{"formula": "tetragonal ordered Sr0.5Ca0.5Te3", "sg": "P-4, tetragonal", "xc": "r²SCAN+SOC", "cell volume per atom [A^3/atom]": 32.7}
{"formula": "rhombohedral Zn3GaAlS6", "sg": "R3m, rhombohedral", "xc": "MACE-MPA-0 (machine-learned potential)", "cell volume per atom [A^3/atom]": 20.1}